Simulation summary

Q: What does AM05 give for orthorhombic In3Al3P2N3Sb (space group No. 25) (ε_biax = +1% in the (100) plane, all other strains zero)?
A: The DOS near EF (about ±0.4 eV) is 0.253 states/eV per atom.

Task: estimate the MS-B86bl result for monoclinic Cr4CP3 (space group No. 5).
Answer: DOS near EF (about ±0.4 eV) 0.629 states/eV per atom

Task: estimate the DFT (LDA) result for tetragonal VRb2Cl2Br4 (space group No. 139) (↑↑↓).
Answer: DOS near EF (about ±0.4 eV) 0.458 states/eV per atom, DOS spin polarization near EF 31.03 %, maximum spin magnetic moment on a single atom 0.904 μ_B and energy relative to the ferromagnetically initialized solution 13.71 meV per V atom

Q: What does DFT-PBEsol give for cubic ReU3O12 (space group No. 229) (biaxial ε∥ = +0.75%, (110) plane) (remark: doubtful)?
A: The DOS near EF (about ±0.4 eV) is 0.917 states/eV per atom and the DOS spin polarization near EF is 13.96 %.

Q: What does r²SCAN+rVV10 give for trigonal Ga5Sb3N7As (space group No. 156)?
A: The DOS near EF (about ±0.4 eV) is 0.297 states/eV per atom.

Task: estimate the BEEF-vdW result for rhombohedral MoTa2Si5C8 (space group No. 160).
Answer: DOS near EF (about ±0.4 eV) 0.335 states/eV per atom

Task: estimate the GFN1-xTB (tight binding) result for monoclinic Ge10SiC (space group No. 8) (under 4 GPa pressure).
Answer: DOS near EF (about ±0.4 eV) 0.116 states/eV per atom

Q: What does DFT-PBEsol give for Sc3Hf2ZrRu3Ir3 (space group Imm2)?
A: The DOS near EF (about ±0.4 eV) is 0.327 states/eV per atom.

Task: estimate the DFT-PBEsol result for trigonal NbGeC2 (space group No. 156).
Answer: DOS near EF (about ±0.4 eV) 0.332 states/eV per atom

Task: estimate the DFT-PBEsol result for tetragonal Co3LuPu4 (space group No. 140) (remark: doubtful).
Answer: DOS near EF (about ±0.4 eV) 2.681 states/eV per atom, DOS spin polarization near EF 69.54 % and maximum spin magnetic moment on a single atom 4.480 μ_B

Task: estimate the DFT (LDA) result for orthorhombic AlMg2 (space group No. 62).
Answer: DOS near EF (about ±0.4 eV) 0.395 states/eV per atom

Task: estimate the SOGGA11 result for Rh2Co8Ni (space group C2/m).
Answer: DOS near EF (about ±0.4 eV) 1.410 states/eV per atom, DOS spin polarization near EF -39.92 % and maximum spin magnetic moment on a single atom 1.705 μ_B

Task: estimate the TASK result for Sr2PtAuGa12 (space group I4/mmm) (+2% biaxial strain in the (100) plane).
Answer: DOS near EF (about ±0.4 eV) 0.249 states/eV per atom

Q: What does SCAN+rVV10 give for V4Ru8Ga3Si (space group Pmmm)?
A: The DOS near EF (about ±0.4 eV) is 0.470 states/eV per atom.

Task: estimate the DFT-PBEsol result for tetragonal MnCo (space group No. 123).
Answer: DOS near EF (about ±0.4 eV) 1.257 states/eV per atom, isotropic shear modulus μ (Hill approximation) 172.7 GPa, Young's modulus E in the Hill approximation 420.8 GPa, maximum spin magnetic moment on a single atom 1.485 μ_B, isotropic Poisson ratio (VRH) 0.218 and longitudinal acoustic velocity (polycrystalline average) 7.205 km s⁻¹

Task: estimate the DFT-PBEsol result for orthorhombic Ni4Zr3Ge2Si2 (space group No. 71) (ε_biax = +3% in the (010) plane, all other strains zero).
Answer: DOS near EF (about ±0.4 eV) 0.443 states/eV per atom, E_strained − E_unstrained 31.50 meV/atom and mean in-plane stress (negative in compression) 10.82 GPa

Task: estimate the DFT (r2SCAN) result for tetragonal RuIr5Ta2Ge4 (space group No. 139) (biaxial ε∥ = +2.4%, (001) plane).
Answer: DOS near EF (about ±0.4 eV) 0.583 states/eV per atom and mean in-plane stress (negative in compression) 8.500 GPa

Task: estimate the rMS-RPBEl result for rhombohedral Al2Ga4N3AsP2 (space group No. 146) (ε_biax = +2.4% in the (0001) plane, all other strains zero).
Answer: DOS near EF (about ±0.4 eV) 0.074 states/eV per atom

Q: What does DFT-PBEsol give for LaY5Bi6 (space group C2/m)?
A: The DOS near EF (about ±0.4 eV) is 0.179 states/eV per atom.

Q: What does MS1 give for NiZnAs (space group Pmn21)?
A: The DOS near EF (about ±0.4 eV) is 0.401 states/eV per atom.

Task: estimate the BEEF-vdW result for triclinic Nb2PtS6 (space group No. 2) (C2/m-ordered).
Answer: DOS near EF (about ±0.4 eV) 0.446 states/eV per atom

Task: estimate the DFT-PBEsol result for orthorhombic ordered YNi4Si0.5Ge0.5 (space group No. 71) (ε_biax = +2% in the (001) plane, all other strains zero).
Answer: DOS near EF (about ±0.4 eV) 0.675 states/eV per atom, E_strained − E_unstrained 12.16 meV/atom and mean in-plane stress (negative in compression) 6.943 GPa

Q: What does DFT (LDA) give for WIr2Co (space group I4/mmm) (spins 90° spiral)?
A: The DOS near EF (about ±0.4 eV) is 0.956 states/eV per atom, the maximum spin magnetic moment on a single atom is 0.921 μ_B and the total energy relative to the calculation initialised with parallel magnetic moments is 7.287 meV per Co atom.

Task: estimate the DFT-PBEsol result for monoclinic In5BP4Sb2 (space group No. 8).
Answer: DOS near EF (about ±0.4 eV) 0.095 states/eV per atom